DFT (r2SCAN) run on La4PdRh3 (space group Pmm2, No. 25) finished: bulk modulus = 79 GPa
DFT (r2SCAN) run on La2O2Sn (space group I4/mmm, No. 139) finished: bulk modulus = 57 GPa
DFT (r2SCAN) run on AlInN2 (space group I-42d, No. 122) finished: bulk modulus = 173 GPa
r2SCAN+rVV10 run on Mg3SSe2 (space group Cc, No. 9) finished: bulk modulus = 54 GPa
DFT (r2SCAN) run on Ca2GeN2 (space group P42/mbc, No. 135) finished: bulk modulus = 86 GPa
DFT (r2SCAN) run on Ca5Si3 (space group I4/mcm, No. 140) finished: bulk modulus = 43 GPa
r2SCAN+rVV10 run on Nb3Se2 (space group I4/mmm, No. 139) finished: bulk modulus = 76 GPa
DFT (r2SCAN) run on In3Zr2 (space group P4/m, No. 83) finished: bulk modulus = 94 GPa